[DFT-r2SCAN] alpha-lithium boronitride, neutral N vacancy, N-rich: formation energy E_f = 4.74 eV
[DFT-r2SCAN] NbMnGe (P-62m), neutral Mn vacancy, Mn-rich: formation energy E_f = 1.29 eV
[r2SCAN+rVV10] SnCuAg2S4 (I-42m), neutral Ag vacancy, Ag-rich: formation energy E_f = 1.08 eV
[r2SCAN+rVV10] La2GaTe (Cmcm), neutral Te vacancy, Te-rich: formation energy E_f = 4.38 eV
[DFT-r2SCAN] Ag6SiO4(SO4) (I41/amd), neutral Ag vacancy, Ag-rich: formation energy E_f = 0.57 eV
[DFT-r2SCAN] zinc-blende ZnS, neutral S vacancy, S-rich: formation energy E_f = 4.08 eV
[DFT-r2SCAN] AlTi3N2 (P63/mmc), neutral Al vacancy, Al-rich: formation energy E_f = 3.49 eV
[DFT-r2SCAN] rubidium barium orthophosphate (Pnma), neutral Ba vacancy, Ba-rich: formation energy E_f = 10.57 eV
[DFT-r2SCAN] Sr2ZnN2 (I4/mmm), neutral N vacancy, N-rich: formation energy E_f = 1.88 eV
[DFT-r2SCAN] SrY2O4 (Pnma), neutral Sr vacancy, Sr-rich: formation energy E_f = 8.36 eV
[r2SCAN+rVV10] AlAg2BS4 (I-4), neutral S vacancy, S-rich: formation energy E_f = 2.70 eV
[DFT-r2SCAN] InScS3 (Cmc21), neutral In vacancy, In-rich: formation energy E_f = 4.57 eV
[DFT-r2SCAN] LiCa4B3N6 (Im-3m), neutral N vacancy, N-rich: formation energy E_f = 3.76 eV
[DFT-r2SCAN] wurtz-stannite copper cadmium tin sulphide, neutral Cu vacancy, Cu-rich: formation energy E_f = 0.64 eV
[DFT-r2SCAN] chalcopyrite silver aluminum ditelluride, neutral Ag vacancy, Ag-rich: formation energy E_f = 0.67 eV
[r2SCAN+rVV10] Pb2K2Te3 (C2/c), neutral Te vacancy, Te-rich: formation energy E_f = 2.30 eV
[r2SCAN+U] CaMn4Si5O15 (P-1), neutral O vacancy, O-rich: formation energy E_f = 5.55 eV
[r2SCAN+rVV10] GaAgGeSe4 (I-4), neutral Ga vacancy, Ga-rich: formation energy E_f = 3.73 eV
[DFT-r2SCAN] Ba2Hf3O8 (C2/m), neutral O vacancy, O-rich: formation energy E_f = 6.81 eV
[r2SCAN+rVV10] chalcopyrite zinc germanium diphosphide, neutral Zn vacancy, Zn-rich: formation energy E_f = 3.12 eV
[r2SCAN+rVV10] ZrGaSe (P4/nmm), neutral Zr vacancy, Zr-rich: formation energy E_f = 4.19 eV
[DFT-r2SCAN] lanthanum dioxide carbonate (C2/c), neutral La vacancy, La-rich: formation energy E_f = 13.40 eV
[DFT-r2SCAN] ordered CuTe0.75Se0.25 (Pmn21), neutral Cu vacancy, Cu-rich: formation energy E_f = 1.05 eV